DFT results

rhombohedral NaAgTa2O6 (space group R3) / r2SCAN with the gap of HSE06, with independent particles / film extinction coefficient at 193 nm: 1.14 / optical constant n of the film at a wavelength of 193 nm: 2.51
hexagonal ordered Ga0.5Al0.5Te (space group P6_3mc) / r2SCAN+rVV10 / bulk modulus B0: 26 GPa
tetragonal ordered In0.5Ga0.5Sb (space group I-42d) / r2SCAN+rVV10 / formation energy: -0.20 eV atom⁻¹
tetragonal Ag2GaAlSe4 (1 1 0) (space group I-4) / r2SCAN+rVV10 / surface energy: 0.74 J/m^2